DFT results

Zr2CTe in P63/mmc
functional: PBEsol
average volume per atom: 17.6 A^3/atom

InAlN2 in P3m1
functional: AM05
average volume per atom: 13.1 A^3/atom